Simulation summary

With r²SCAN+SOC, we obtain for wolframite-type manganese(II) molybdate in P2/c, No. 13 (ε_biax = -2.25% in the (001) plane) a magnetic moment of 0.83 μB per atom. With r²SCAN+rVV10, we obtain for Sn2Ge2SeTe3 in Pm, No. 6 (-0.8% [010] uniaxial strain) an energy relative to the unstrained cell of 0.265 meV/atom and a uniaxial stress, positive in tension of -0.360 GPa. With DFT-PBEsol, we obtain for Sr3Mn2O5 in Immm, No. 71 a calculated band gap of 0.00 eV. With DFT-HSE06, we obtain for GaAl5N5Sb in P3m1, No. 156 a calculated band gap of 0.00 eV. Calculations on Zn5Al2 in C2/c with DFT-r2SCAN yield a volume of 15.1 Å³ per atom. Calculations on Ba2PVN4 in P4mm, No. 99 with DFT-PBEsol yield a density of states within about 0.2 eV of the Fermi level of 0.261 states/eV per atom, a spin polarisation near the Fermi level of -0.62 % and a largest spin moment on one atom of 0.681 μB. With DFT-r2SCAN, we obtain for ScPd2Cd in Fm-3m, No. 225 a reflectance at 589 nm of 38.96 %, a refractive index at 589 nm of 1.972, an extinction coefficient at 589 nm of 2.022, a refractive index at 193 nm of 1.046 and an extinction coefficient at 193 nm of 1.831. Calculations on AgCu2Al in P4/mmm, No. 123 with MACE-MPA-0 (machine-learned potential) yield an elastic constant C44 of 71.75 GPa, a Poisson's ratio (Hill average) of 0.352, a longitudinal speed of sound in a polycrystal of 4.729 km/s, a transverse speed of sound in a polycrystal of 2.261 km/s and an elastic Debye temperature of 313.7 K. With PET-OMAD-S (machine-learned potential), we obtain for Ag2MgS2 in P21/c, No. 14 a volume of 19.1 Å³ per atom. With DFT-PBEsol, we obtain for V2WNb2 in R-3m, No. 166 a calculated band gap of 0.00 eV. Calculations on Zn3CuS4 in P-43m, No. 215 (+1% [111] uniaxial strain) with v2-sregTM yield a calculated band gap of 0.00 eV. With DFT-r2SCAN, we obtain for NpSi3 in P4/mmm, No. 123 (ε_biax = +0.8% in the (001) plane) a volume of 16.6 Å³ per atom.